Pr2SiO4CN2 (010) in P-1, top layer N, then O by DFT-r2SCAN → Δz of surface N (positive away from the slab center) -0.35 Å
Al3AcSrO7 in Cmm2, Ac and Sr on each other's sites, charge: 0 by DFT-r2SCAN → antisite pair formation energy (nearby sites) 0.13 eV